HISS run on Mg2RhNiSb2(0 1 0) (No. 72), t_film = 12.4 Å finished: workfunction = 4.12 eV
rev-vdW-DF2 run on Ni3GaTe2, freestanding sheet finished: workfunction = 4.44 eV